thermal ALD recipe for Ru on Ru(101̄1) (pulse order: (EtCp)Ru(DMPD), O₂), doses: 10 Pa for 2 s then 100 Pa for 10 s, with 5 s purges, dmpd: 2,4-dimethylpentadienyl by a mean-field microkinetic model on r2SCAN+rVV10//rev-vdW-DF2 (worse than guessing on published processes) (remark: this model missed its lab check; the model has no sink for the precursor's carbon, so any that stays limits growth; saturation is unsure, as dense layers rebuild the surface; no growth of Ru, with solid RuO2 favoured; that may be false, as this functional puts deposition too far uphill) → net Ru GPC at 100 °C 0.00 atoms/nm², net Ru GPC at 200 °C 0.00 atoms/nm²